First-principles data

Task: estimate the DFT-PBEsol result for LaNRu2Si2 (No. 139).
Answer: E_form -0.95 eV per atom

Q: What does DFT-PBEsol give for GeScSn2 (No. 63)?
A: The E_form is -0.34 eV per atom.

Q: What does optPBE-vdW give for Mo2Nb3W2 (No. 166) (remark: doubtful: it includes the strain energy of another functional's geometry)?
A: The E_form is -0.09 eV per atom.

Task: estimate the rVV10 result for Cl3HMn (No. 2) (remark: not the ground state).
Answer: E_form -0.96 eV per atom

Q: What does hybrid DFT (HSE06) give for Zn3V2O8 (Cmce)?
A: The E_form is -2.02 eV per atom.

Q: What does WC give for Cd2MgO4Zn (No. 1) (remark: doubtful: it includes the strain energy of another functional's geometry)?
A: The E_form is -1.50 eV per atom.

Task: estimate the hybrid DFT (HSE06) result for As2CoLaRh (No. 129).
Answer: E_form -0.98 eV per atom

Task: estimate the DFT (r2SCAN) result for PdRh2Se4 (No. 227).
Answer: E_form -0.48 eV per atom

Task: estimate the r2SCAN+D3(BJ) result for BPSi2 (No. 122).
Answer: E_form -0.21 eV per atom

Task: estimate the DFT (LDA) result for AlIr3Rh3Ti (No. 69) (remark: doubtful: it includes the strain energy of another functional's geometry).
Answer: E_form -0.57 eV per atom

Task: estimate the hybrid DFT (HSE06) result for In9Rh2 (No. 14) (remark: doubtful: it includes the strain energy of another functional's geometry).
Answer: E_form -0.33 eV per atom

Q: What does AM05 give for CuRhScSi2 (No. 119) (remark: doubtful: it includes the strain energy of another functional's geometry)?
A: The E_form is -0.78 eV per atom.